Computed values

Compound; System; Theory; Remark; ¹⁷O NMR quadrupolar coupling parameter C_Q [MHz]; Quadrupolar asymmetry
amorphous InGaZnO4; "O atom (bonded to 2 Ga and 2 Zn; 3.40 Å from the defect) at interstitial H (charge -1; as a hydroxyl; nearest metals Zn at 2.4 Å, Ga at 2.6 Å, In at 2.6 Å, In at 2.9 Å and Zn at 3.2 Å)"; r2SCAN; "such values missed their lab check; a learned potential made the glass; it may ionize in a larger cell; metals trap two of the electrons, and in HSE06 such forms are almost never as stable as charge +1; includes a lasting rearrangement of the glass"; 2.01; 0.53